With HSE, we obtain for NaGdP4O12 (P21/c) a computed bandgap energy of 7.7 eV.